First-principles data

We ran DFT (PBEsol) on HfWCSi (R3m, #160) (-0.8% biaxial strain in the (0001) plane) and found that its calculated bandgap energy is 0.00 eV.

We ran DFT-LDA on In5AlN6 (Cm, #8) (+0.75% uniaxial strain along [100]) and found that its calculated bandgap energy is 0.33 eV.